Simulation summary

MgHf4SnC2 (No. 187); r2SCAN; g(E_F) 0.30 per eV per atom
La2MgCu3Ge4 (No. 115); r2SCAN; g(E_F) 0.30 per eV per atom
NiSn6Bi (C2/m); r2SCAN; g(E_F) 0.42 per eV per atom
Nb3PTe3 (No. 176); r2SCAN; g(E_F) 0.39 per eV per atom
Sr2PdZn2 (No. 38); r2SCAN; g(E_F) 0.51 per eV per atom
Ba2Pt4AgZn3 (P-4m2); r2SCAN; g(E_F) 0.21 per eV per atom
B2 CoBe; r2SCAN; g(E_F) 0.85 per eV per atom
Sc3MgN (No. 12); r2SCAN; g(E_F) 0.75 per eV per atom
Sr2Pd3Bi3 (No. 71); r²SCAN+rVV10; g(E_F) 0.30 per eV per atom
DyCr6Ge6 (No. 38); r2SCAN; g(E_F) 0.32 per eV per atom
Nb4C2SbP (No. 187); r2SCAN; g(E_F) 0.46 per eV per atom
Na2Pd2USe4 (No. 12); r2SCAN; g(E_F) 0.27 per eV per atom
Mg7TiH16 (No. 225); r2SCAN; g(E_F) 0.033 per eV per atom
MnAs4 (No. 12); r2SCAN; g(E_F) 0.40 per eV per atom
TaNb2Se2S4 (No. 156); r²SCAN+rVV10; g(E_F) 0.45 per eV per atom
Ag5CuSe4 (No. 71); r2SCAN; g(E_F) 0.42 per eV per atom
ScZrCoRu (No. 216); r2SCAN; g(E_F) 0.32 per eV per atom
Zr2WB6 (No. 191); r2SCAN; g(E_F) 0.26 per eV per atom
Li8AuIn2 (No. 166); r2SCAN; g(E_F) 0.30 per eV per atom
LaSc2Cu2Ga2 (No. 166); r2SCAN; g(E_F) 0.34 per eV per atom
Eu3NpO7 (No. 2); r2SCAN; g(E_F) 0.90 per eV per atom
CaCoGe3 (I4mm); r2SCAN; g(E_F) 0.36 per eV per atom
Mg5In4Ga2 (No. 55); r2SCAN; g(E_F) 0.32 per eV per atom
Hf3Mn2Ru (No. 65); r2SCAN; g(E_F) 0.52 per eV per atom